* Ba4Ga [I4/m]: PET-MAD-S 1.6 (machine-learned potential) atomic volume 50.0 Å3/atom
* Pd8InAl2 [C2/m, no. 12]: DFT (r2SCAN) atomic volume 15.1 Å3/atom
* YCoAl5 [P4/mmm], Zn substituting for Al (12-fold site), 1 in 20: DFT (r2SCAN) (remark: doubtful: the k-mesh, or the interpolation on it, may be too coarse) density of states within about 0.4 eV of the Fermi energy 0.275 states/eV per atom
* MgCd5S2Se4 [R3, no. 146], neutral S vacancy defect (next to 4 Cd), 24 atoms per supercell: DFT (r2SCAN) average outward relaxation of the first-neighbor shell around the defect -0.359 Å, largest displacement magnitude among host-lattice atoms 0.674 Å
* TaOBr2I [C2/m, no. 12]: HSE06+D3(BJ) (remark: doubtful: it includes the strain energy of another functional's geometry) heat of formation -1.61 eV per atom
* Fe2Co3PtNi2 [Cmmm, no. 65]: DFT (PBEsol) B0 234 GPa
* InAl2GaP2Sb2 [P1, no. 1]: DFT (r2SCAN) (remark: doubtful) electron effective mass m* 0.20 mₑ
* HfTi2Ga2(100) surface [P4/mbm, no. 127], thickness t = 7.2 Å: DFT (PBEsol) E_surf 2.25 J m-2